Rh4Ir4Pt (I4/mmm)
functional: DFT-r2SCAN
unscreened plasma energy of free electrons: 7.53 eV
least unscreened plasma energy over polarisations: 7.44 eV
plasmonic quality −ε1/ε2 at 633 nm: 0.90
sunlight absorbed by an opaque piece: 18 %
daylight through a 10 nm film: 9 %
width of hyperbolic range: 0.00 eV

A-site-ordered perovskite EuCu3Mn4O12
functional: r2SCAN+U
unscreened plasma energy of free electrons: 1.96 eV
sunlight absorbed by an opaque piece: 74 %
daylight through a 10 nm film: 65 %
mean interband ε2 from 800 to 2500 nm: 1.8

Sc7Pd2Se2 (Imm2)
functional: DFT-r2SCAN
unscreened plasma energy of free electrons: 2.05 eV
least unscreened plasma energy over polarisations: 0.88 eV
lowest plasmon: 10.24 eV
plasmonic quality −ε1/ε2 at 633 nm: 0.14
sunlight absorbed by an opaque piece: 50 %
daylight through a 10 nm film: 41 %

Ti2Rh3Zn2 (C2/m)
functional: DFT-r2SCAN
unscreened plasma energy of free electrons: 3.72 eV
least unscreened plasma energy over polarisations: 3.43 eV
lowest plasmon: 12.17 eV
sunlight absorbed by an opaque piece: 46 %
daylight through a 10 nm film: 20 %
width of hyperbolic range: 0.00 eV

AuSn2Bi (Cmcm)
functional: r2SCAN+rVV10
unscreened plasma energy of free electrons: 5.68 eV
least unscreened plasma energy over polarisations: 2.72 eV
lowest plasmon: 12.40 eV
plasmonic quality −ε1/ε2 at 633 nm: 0.60
sunlight absorbed by an opaque piece: 25 %
daylight through a 10 nm film: 15 %

ScCu3Al2 (P63/mmc)
functional: DFT-r2SCAN
unscreened plasma energy of free electrons: 4.73 eV
least unscreened plasma energy over polarisations: 2.65 eV
lowest plasmon: 14.90 eV
plasmonic quality −ε1/ε2 at 633 nm: 0.20
sunlight absorbed by an opaque piece: 37 %
daylight through a 10 nm film: 23 %

MgHf5Ir6 (Immm)
functional: DFT-r2SCAN
unscreened plasma energy of free electrons: 4.86 eV
least unscreened plasma energy over polarisations: 2.92 eV
lowest plasmon: 18.73 eV
sunlight absorbed by an opaque piece: 43 %
daylight through a 10 nm film: 26 %
width of hyperbolic range: 0.00 eV

WMo (Fd-3m)
functional: DFT-r2SCAN
unscreened plasma energy of free electrons: 7.49 eV
lowest plasmon: 10.90 eV
sunlight absorbed by an opaque piece: 36 %
daylight through a 10 nm film: 16 %
mean interband ε2 from 800 to 2500 nm: 22

Ca3Pd4Si4 (Immm)
functional: DFT-r2SCAN
unscreened plasma energy of free electrons: 4.33 eV
least unscreened plasma energy over polarisations: 3.14 eV
lowest plasmon: 14.35 eV
plasmonic quality −ε1/ε2 at 633 nm: 0.76
sunlight absorbed by an opaque piece: 37 %
daylight through a 10 nm film: 44 %

rutile NbO2 (P42/mnm)
functional: DFT-r2SCAN
unscreened plasma energy of free electrons: 4.59 eV
least unscreened plasma energy over polarisations: 3.07 eV
lowest plasmon: 2.96 eV
width of clear window above plasmon: 0.72 eV
plasmonic quality −ε1/ε2 at 633 nm: 0.28
sunlight absorbed by an opaque piece: 56 %

Mg2TiPd8 (C2/m)
functional: DFT-r2SCAN
unscreened plasma energy of free electrons: 3.12 eV
least unscreened plasma energy over polarisations: 2.54 eV
plasmonic quality −ε1/ε2 at 633 nm: 0.24
sunlight absorbed by an opaque piece: 35 %
daylight through a 10 nm film: 15 %
width of hyperbolic range: 0.00 eV

Ca6Mg5Ag (Cmmm)
functional: DFT-r2SCAN
unscreened plasma energy of free electrons: 4.73 eV
least unscreened plasma energy over polarisations: 4.43 eV
lowest plasmon: 9.67 eV
plasmonic quality −ε1/ε2 at 633 nm: 0.81
sunlight absorbed by an opaque piece: 29 %
daylight through a 10 nm film: 44 %

Y2Sn (Pnma)
functional: DFT-r2SCAN
unscreened plasma energy of free electrons: 1.76 eV
least unscreened plasma energy over polarisations: 1.11 eV
lowest plasmon: 13.47 eV
sunlight absorbed by an opaque piece: 49 %
daylight through a 10 nm film: 28 %
width of hyperbolic range: 0.00 eV

La2Pd4AgGe3 (P-4m2)
functional: DFT-r2SCAN
unscreened plasma energy of free electrons: 4.26 eV
least unscreened plasma energy over polarisations: 3.51 eV
lowest plasmon: 12.62 eV
plasmonic quality −ε1/ε2 at 633 nm: 0.12
sunlight absorbed by an opaque piece: 42 %
daylight through a 10 nm film: 36 %

La3SiBr3 (I4132)
functional: r2SCAN+rVV10
unscreened plasma energy of free electrons: 1.69 eV
lowest plasmon: 10.14 eV
sunlight absorbed by an opaque piece: 68 %
daylight through a 10 nm film: 67 %
mean interband ε2 from 800 to 2500 nm: 14

SrIr6Ge3Si (P-6m2)
functional: DFT-r2SCAN
unscreened plasma energy of free electrons: 3.45 eV
lowest plasmon: 20.23 eV
sunlight absorbed by an opaque piece: 47 %
daylight through a 10 nm film: 23 %
width of hyperbolic range: 0.00 eV
mean interband ε2 from 800 to 2500 nm: 29

Ag2Au8Sb (P4/mmm)
functional: DFT-r2SCAN
unscreened plasma energy of free electrons: 6.34 eV
least unscreened plasma energy over polarisations: 6.17 eV
plasmonic quality −ε1/ε2 at 633 nm: 1.2
sunlight absorbed by an opaque piece: 22 %
daylight through a 10 nm film: 35 %
width of hyperbolic range: 0.00 eV

Fe4Au (I4/m)
functional: DFT-r2SCAN
unscreened plasma energy of free electrons: 6.39 eV
lowest plasmon: 13.10 eV
plasmonic quality −ε1/ε2 at 633 nm: 0.45
sunlight absorbed by an opaque piece: 34 %
daylight through a 10 nm film: 28 %
width of hyperbolic range: 0.00 eV

BaRhGa3 (Imma)
functional: DFT-r2SCAN
unscreened plasma energy of free electrons: 2.09 eV
least unscreened plasma energy over polarisations: 1.96 eV
lowest plasmon: 12.12 eV
sunlight absorbed by an opaque piece: 46 %
daylight through a 10 nm film: 19 %
width of hyperbolic range: 0.00 eV

SrPd8Zn4 (I4/mmm)
functional: DFT-r2SCAN
unscreened plasma energy of free electrons: 4.43 eV
least unscreened plasma energy over polarisations: 4.34 eV
plasmonic quality −ε1/ε2 at 633 nm: 0.26
sunlight absorbed by an opaque piece: 39 %
daylight through a 10 nm film: 28 %
width of hyperbolic range: 0.00 eV

SrAg2In6 (P4/mmm)
functional: DFT-r2SCAN
unscreened plasma energy of free electrons: 6.31 eV
least unscreened plasma energy over polarisations: 3.76 eV
lowest plasmon: 10.44 eV
plasmonic quality −ε1/ε2 at 633 nm: 1.3
sunlight absorbed by an opaque piece: 18 %
daylight through a 10 nm film: 17 %

PuB2 (P6/mmm)
functional: DFT-r2SCAN
unscreened plasma energy of free electrons: 3.85 eV
lowest plasmon: 17.42 eV
plasmonic quality −ε1/ε2 at 633 nm: 0.05
sunlight absorbed by an opaque piece: 41 %
daylight through a 10 nm film: 21 %
mean interband ε2 from 800 to 2500 nm: 38

MgIn5 (P-6m2)
functional: DFT-r2SCAN
unscreened plasma energy of free electrons: 8.41 eV
least unscreened plasma energy over polarisations: 8.03 eV
lowest plasmon: 11.10 eV
plasmonic quality −ε1/ε2 at 633 nm: 3.3
sunlight absorbed by an opaque piece: 8 %
daylight through a 10 nm film: 15 %

LaNiPdGa (P-3m1)
functional: DFT-r2SCAN
unscreened plasma energy of free electrons: 4.56 eV
least unscreened plasma energy over polarisations: 3.30 eV
lowest plasmon: 12.35 eV
plasmonic quality −ε1/ε2 at 633 nm: 0.02
sunlight absorbed by an opaque piece: 41 %
daylight through a 10 nm film: 33 %

SrCaAgAu (Amm2)
functional: DFT-r2SCAN
unscreened plasma energy of free electrons: 4.44 eV
least unscreened plasma energy over polarisations: 3.86 eV
lowest plasmon: 7.97 eV
plasmonic quality −ε1/ε2 at 633 nm: 0.46
sunlight absorbed by an opaque piece: 37 %
daylight through a 10 nm film: 43 %

Nb2Be17 (R-3m)
functional: DFT-r2SCAN
unscreened plasma energy of free electrons: 4.43 eV
least unscreened plasma energy over polarisations: 4.32 eV
lowest plasmon: 19.97 eV
sunlight absorbed by an opaque piece: 44 %
daylight through a 10 nm film: 26 %
width of hyperbolic range: 0.00 eV

Ba2ScZn3Sn4 (P-4m2)
functional: DFT-r2SCAN
unscreened plasma energy of free electrons: 3.80 eV
least unscreened plasma energy over polarisations: 1.26 eV
lowest plasmon: 11.38 eV
sunlight absorbed by an opaque piece: 46 %
daylight through a 10 nm film: 23 %
width of hyperbolic range: 0.36 eV

CaMo2B6 (Immm)
functional: DFT-r2SCAN
unscreened plasma energy of free electrons: 4.95 eV
least unscreened plasma energy over polarisations: 4.62 eV
lowest plasmon: 20.52 eV
plasmonic quality −ε1/ε2 at 633 nm: 0.10
sunlight absorbed by an opaque piece: 44 %
daylight through a 10 nm film: 33 %

ZrTi2Ir3 (P4/mmm)
functional: DFT-r2SCAN
unscreened plasma energy of free electrons: 3.71 eV
least unscreened plasma energy over polarisations: 2.14 eV
lowest plasmon: 13.10 eV
sunlight absorbed by an opaque piece: 42 %
daylight through a 10 nm film: 14 %
width of hyperbolic range: 0.00 eV

TiTa3C2As2 (P3m1)
functional: DFT-r2SCAN
unscreened plasma energy of free electrons: 4.32 eV
least unscreened plasma energy over polarisations: 4.12 eV
lowest plasmon: 21.77 eV
sunlight absorbed by an opaque piece: 45 %
daylight through a 10 nm film: 24 %
width of hyperbolic range: 0.00 eV

Mg2AgAu2 (P4/mbm)
functional: DFT-r2SCAN
unscreened plasma energy of free electrons: 6.97 eV
least unscreened plasma energy over polarisations: 6.81 eV
lowest plasmon: 7.71 eV
plasmonic quality −ε1/ε2 at 633 nm: 2.1
sunlight absorbed by an opaque piece: 16 %
daylight through a 10 nm film: 31 %

WRhIr (P21/m)
functional: DFT-r2SCAN
unscreened plasma energy of free electrons: 4.42 eV
least unscreened plasma energy over polarisations: 3.36 eV
sunlight absorbed by an opaque piece: 37 %
daylight through a 10 nm film: 10 %
width of hyperbolic range: 0.00 eV
mean interband ε2 from 800 to 2500 nm: 49